At the r2SCAN+rVV10 level, a stack of MoSe2, MoSe2 and WSe2 (bottom to top) in AbA CaC BcB stacking (stacking sequence read from the bottom up, capital letters denote anions, lattice-matched by strain) (remark: not checked against measurements) shows a layer 2 contribution to the CBM (layers counted from the bottom) of 58 % and a layer 3 contribution to the CBM (layers counted from the bottom) of 11 %. At the rev-vdW-DF2 with spin-orbit coupling level, 3L MoS2/WS2/MoS2 (AbA BcB CaC, bottom → top) (stacking sequence read from the bottom up, capital letters denote anions, lattice-matched by strain) (remark: not checked against measurements) shows a layer 2 contribution to the CBM (layers counted from the bottom) of 0.00 % and a layer 3 contribution to the CBM (layers counted from the bottom) of 0.00 %.